Simulation summary

HSE06 ΔSCF on r²SCAN geometries gives a nearest-neighbor S_Ge–Sb_Ge pair in Ge-I (at the measured lattice, charge +1, atom: Ge with 1 S at 2.39 Å and 3 Ge at 2.44 to 2.47 Å, 2.4 Å from the defect) (remark: such values missed their lab check; one k-point can split like atoms by about 0.3 eV) a ΔBE(Ge 2p) vs. defect-free bulk of 0.79 eV. DFT (PBEsol) predicts that the band of the antisymmetric Mo-O stretch of O bonded to Hf and Mo (2 modes per cell) at the reacting site before the step O-MoO2Cl* + H2O → O-MoO2(OH)* + HCl (earlier: MoO2Cl2 binds at O-H and loses Cl as HCl) on hydroxylated m-HfO2(-111) with 2.3 terminal and 2.3 bridging OH groups per nm² (supercell cross-section 1.3 nm²) has a mean bond length ⟨r⟩ of the stretching bonds of 1.777 angstrom. LAK on r²SCAN geometries predicts that an O atom (bonded to 4 In; 3.83 Å from the defect) at an O vacancy (charge 0; the missing O was bonded to 3 In and 1 Ga; nearest metals In at 1.7 Å, Ga at 1.8 Å, In at 2.2 Å, In at 2.6 Å and Ga at 3.0 Å) in non-crystalline In-Ga oxide of metal composition In:Ga = 1:1 (remark: such values missed their lab check; a learned potential made the glass) has a ¹⁷O QCC (C_Q) of 2.32 MHz. optB88-vdW//rev-vdW-DF2 gives EtCpH adsorbed on Rh(100) (EtCpH: 1-ethylcyclopentadiene) (remark: the same calculation in rev-vdW-DF2 missed its lab check on binding energies) a free energy of adsorption with harmonic vibrational contributions at 200 °C and 10 Pa of -1.22 eV, a free energy of adsorption with harmonic vibrational contributions at 300 °C and 10 Pa of -0.92 eV and a free energy of adsorption with harmonic vibrational contributions at 400 °C and 10 Pa of -0.63 eV. DFT (r2SCAN) predicts that an O atom (bonded to 2 Ga and 1 Zn; 2.90 Å from the defect) at an O vacancy holding one H (charge +1; as H on metal; the missing O was bonded to 3 Ga; nearest metals Ga at 1.8 Å, Ga at 2.3 Å, Ga at 3.1 Å, Zn at 3.1 Å and Ga at 3.5 Å) in non-crystalline Ga-Zn oxide of metal composition Ga:Zn = 5:1 (remark: such values missed their lab check; a learned potential made the glass) has a ¹⁷O QCC (C_Q) of 5.29 MHz and an asymmetry η_Q of the quadrupole coupling tensor of 0.69. DFT (PBEsol) gives layered hexagonal (held flat) AlN with Hf on 2.08% of the cation sites and C on 2.08% of the anion sites (stress-free, one quasi-random Al47HfCN47 cell) (remark: not checked against measurements) a ΔE vs. wurtzite (B4) of 175.1 meV per formula unit. r²SCAN on r²SCAN+rVV10 geometries predicts that a surface Zr atom (bonded to 6 O, and to O of the adsorbate; 1.4 Å below the adsorbate-free surface's top heavy atom; one of 2 alike) beside reacted dicobalt hexacarbonyl tert-butylacetylene (rearranged) on clean m-ZrO2(-111) (adsorbed at a surface density of 0.75 × 10¹⁴ per cm²) (remark: other products may be lower) has a ground-state Bader charge of Zr of 2.64 e, a Bader charge of Zr with the core hole (hole charge included) of 2.69 e and a CLS_max − CLS_min for Zr 3d5/2 over like atoms (initial state) of 0.10 eV. DFT (r2SCAN) gives TiN (space group Fm-3m) (shear plane (111), shear direction [11-2], remaining stresses zero) (remark: past the first instability in r2SCAN) a min. Ti-N distance at max. stress (neighbors defined at zero strain) of 1.89 angstrom and a max. Ti-N interatomic distance at max. stress (zero-strain neighbor list) of 2.49 angstrom. a mean-field microkinetic model on r²SCAN+rVV10//rev-vdW-DF2 (worse than guessing on published processes) predicts that thermal ALD of Cu on Cu(111) from Cu(hfac)2, then NH3, then H2 (doses: 10 Pa for 2 s then 100 Pa for 10 s then 100 Pa for 10 s, with 5 s purges, hfac: hexafluoroacetylacetonate) (remark: this model missed its lab check; the precursor already loosens a ligand as it lands; the model has no sink for the precursor's carbon, so any that stays limits growth; self-limited growth) has a net growth per cycle of copper at a deposition temperature of 400 °C of 1.1 atoms/nm². hybrid DFT (HSE06) predicts that a nearest-neighbor Ag_Zn–Na_Zn pair in wurtzite ZnO (charge -1, spin 1/2, about Cs symmetry, nucleus: Ag with 4 O at 2.02 to 2.26 Å, part of the defect and with the most spin) (remark: transition-metal guests' couplings missed their lab check; sensitive to the k-mesh; rough, as it's sensitive to the k-mesh; the orbital term is left out, and may be large) has an isotropic component of the silver-107 hyperfine tensor of 21.1 MHz and a b(¹⁰⁷Ag) (A∥ = a + 2b) of -29.1 MHz. hybrid DFT (HSE06) gives a nearest-neighbor Hf_Al–V_Al pair in wurtzite AlN (space group P6_3mc) (charge 0, spin 1, about Cs symmetry, nucleus: N with 2 Al at 1.81 Å and 1 Hf at 1.95 Å, 3.31 Å from the atom with the most spin) an isotropic hyperfine parameter A_iso of ¹⁴N of 2.61 MHz, a ¹⁴N anisotropic hyperfine constant b (A∥ = a + 2b) of 1.05 MHz, a ¹⁴N nuclear quadrupole coupling constant of -1.30 MHz, an asymmetry of the EFG tensor of 0.18, a ∫(ρ↑ − ρ↓) dV over the atom's Voronoi cell of 0.045 electrons and a s contribution to the site's PAW-sphere spin magnetisation of 0.002 electrons. r²SCAN ΔSCF on r²SCAN+rVV10 geometries predicts that a Cl atom (in Cl2Zr; bonded to Zr; one of 2 alike) of the adsorbed product of the step O-H* + O-ZrCl3* → (O)2ZrCl2* + HCl (earlier: ZrCl4 binds at O-H and loses Cl as HCl) on α-cristobalite SiO2(101) with 4.9 single silanols per nm² (coverage 0.61 per nm²) (remark: not checked against measurements; the product may have lower forms) has a Cl 2p3/2 core-level shift (CLS) from the line of Cl bound to Zr in gas-phase ZrCl4 of -1.02 eV, a Cl 2p3/2 binding-energy shift excluding final-state relaxation, relative to Cl bound to Zr in gaseous ZrCl4 of -0.49 eV and a screening contribution to the Cl 2p3/2 binding energy shift with respect to Cl bound to Zr in gaseous ZrCl4 of -0.53 eV.